NbWS2Te2 (P3m1) was studied in DFT-PBEsol (remark: doubtful), where its mean density of states in a window of roughly ±0.4 eV centred on E_F equals 0.460 states/eV per atom.